{"formula": "Li6As2O6SeS", "sg": "R3, #146", "xc": "DFT-PBEsol", "lowest zone-centre optic mode frequency (negative when imaginary) [cm⁻¹]": 68.40}
{"formula": "Sn2AlCuO6", "sg": "R3, #146", "case": "at 16 GPa", "xc": "DFT-PBEsol", "lowest zone-centre optic mode frequency (negative when imaginary) [cm⁻¹]": 101.6}
{"formula": "Al3CuNiPt", "sg": "P4mm, #99", "xc": "DFT-PBEsol", "lowest zone-centre optic mode frequency (negative when imaginary) [cm⁻¹]": 88.84, "basal-plane resistivity due to electron-phonon scattering at 300 K [micro-ohm cm]": 11.24, "phonon-induced electrical resistivity in the c direction at 300 K [micro-ohm cm]": 17.42, "electron-phonon mass enhancement parameter λ": 0.501, "electron MFP at 300 K [nm]": 12.23}
{"formula": "sudovikovite (PtSe2)", "xc": "HSE06+D3(BJ)", "remark": "doubtful: it relaxed to a cell whose proportions differ from the given one's by over 8%", "lowest zone-centre optic mode frequency (negative when imaginary) [cm⁻¹]": 188.7}
{"formula": "FeNi5", "sg": "P-6m2", "xc": "DFT-PBEsol", "lowest zone-centre optic mode frequency (negative when imaginary) [cm⁻¹]": 71.16}
{"formula": "Zn3Hg2SSe4", "sg": "R3m, #160", "xc": "PET-OMAD-S (machine-learned potential)", "lowest zone-centre optic mode frequency (negative when imaginary) [cm⁻¹]": 16.75}
{"formula": "Zn3Mg2S4Se", "sg": "R3m, #160", "xc": "DFT-r2SCAN", "lowest zone-centre optic mode frequency (negative when imaginary) [cm⁻¹]": 42.88, "basal-plane (⊥ c) lattice thermal conductivity at T = 300 K [W/(m K)]": 15.75}
{"formula": "NbAs", "sg": "I41md", "case": "+2.4% biaxial strain in the (100) plane, other dimensions held", "xc": "SOGGA11", "lowest zone-centre optic mode frequency (negative when imaginary) [cm⁻¹]": 130.8}
{"formula": "Cu3Ag2", "sg": "R-3m, #166", "xc": "DFT-PBEsol", "lowest zone-centre optic mode frequency (negative when imaginary) [cm⁻¹]": 68.39, "basal-plane resistivity due to electron-phonon scattering at 300 K [micro-ohm cm]": 3.861, "phonon-induced electrical resistivity in the c direction at 300 K [micro-ohm cm]": 5.391, "electron-phonon mass enhancement parameter λ": 0.175, "electron MFP at 300 K [nm]": 24.93}
{"formula": "SiGe", "sg": "Amm2, #38", "case": "+1.5% shear strain between [100] and [001]", "xc": "DFT-r2SCAN", "lowest zone-centre optic mode frequency (negative when imaginary) [cm⁻¹]": 75.86}
{"formula": "A15 Cr3Ge", "case": "-3% biaxial strain in the (001) plane", "xc": "DFT (LDA)", "lowest zone-centre optic mode frequency (negative when imaginary) [cm⁻¹]": 162.3}
{"formula": "Na2AgAuS2", "sg": "P-6m2", "xc": "MACE-MPA-0 (machine-learned potential)", "lowest zone-centre optic mode frequency (negative when imaginary) [cm⁻¹]": 35.89}